Simulation summary

NaMoSi2O6 (C2/c) | r2SCAN+U shifted to the HSE06 gap | direct absorption onset at α = 1 μm⁻¹: 4.24 eV | calculated absorption onset relative to the band gap: 0.48 eV | direct absorption onset at α = 10 μm⁻¹: 6.06 eV | direct absorption coefficient at 589 nm: 0.00 per μm | ideal solar cell efficiency for a 0.5 μm thick absorber with direct absorption only: 0.0 %
SrZn2Ti2O7 (Imm2) | r2SCAN shifted to the HSE06 gap | direct absorption onset at α = 1 μm⁻¹: 4.84 eV | calculated absorption onset relative to the band gap: 0.67 eV | direct absorption onset at α = 10 μm⁻¹: 4.89 eV | direct absorption coefficient at 589 nm: 0.00 per μm | ideal solar cell efficiency for a 0.5 μm thick absorber with direct absorption only: 0.0 %
RbMnP3O9 (Pnma) | r2SCAN+U shifted to the HSE06 gap | direct absorption onset at α = 1 μm⁻¹: 6.55 eV | calculated absorption onset relative to the band gap: 1.14 eV | direct absorption onset at α = 10 μm⁻¹: 8.46 eV | direct absorption coefficient at 589 nm: 0.00 per μm | ideal solar cell efficiency for a 0.5 μm thick absorber with direct absorption only: 0.0 %
NaGa(NH2)4 (P2_1/c) | r2SCAN+rVV10 shifted to the HSE06 gap | direct absorption onset at α = 1 μm⁻¹: 4.58 eV | calculated absorption onset relative to the band gap: 0.07 eV | direct absorption onset at α = 10 μm⁻¹: 5.85 eV | direct absorption coefficient at 589 nm: 0.00 per μm | ideal solar cell efficiency for a 0.5 μm thick absorber with direct absorption only: 0.0 %
C14H8Br2S2 (C2/c) | r2SCAN+rVV10 shifted to the HSE06 gap | direct absorption onset at α = 1 μm⁻¹: 3.81 eV | calculated absorption onset relative to the band gap: 0.07 eV | direct absorption onset at α = 10 μm⁻¹: 4.38 eV | direct absorption coefficient at 589 nm: 0.00 per μm | ideal solar cell efficiency for a 0.5 μm thick absorber with direct absorption only: 0.2 %
CsPbSbBr6 (P312) | r2SCAN+rVV10 shifted to the HSE06 gap | direct absorption onset at α = 1 μm⁻¹: 3.56 eV | calculated absorption onset relative to the band gap: 0.05 eV | direct absorption onset at α = 10 μm⁻¹: 3.67 eV | direct absorption coefficient at 589 nm: 0.00 per μm | ideal solar cell efficiency for a 0.5 μm thick absorber with direct absorption only: 1.1 %
Al(OH)2At·2H2O (C2/c) | r2SCAN+rVV10 shifted to the HSE06 gap | direct absorption onset at α = 1 μm⁻¹: 4.64 eV | calculated absorption onset relative to the band gap: 0.07 eV | direct absorption onset at α = 10 μm⁻¹: 5.33 eV | direct absorption coefficient at 589 nm: 0.00 per μm | ideal solar cell efficiency for a 0.5 μm thick absorber with direct absorption only: 0.0 %
Cs3Er2Br9 (R-3c) | r2SCAN+rVV10 shifted to the HSE06 gap (remark: 4f levels left out) | direct absorption onset at α = 1 μm⁻¹: 5.47 eV | calculated absorption onset relative to the band gap: 0.21 eV | direct absorption onset at α = 10 μm⁻¹: 5.54 eV | direct absorption coefficient at 589 nm: 0.00 per μm | ideal solar cell efficiency for a 0.5 μm thick absorber with direct absorption only: 0.0 %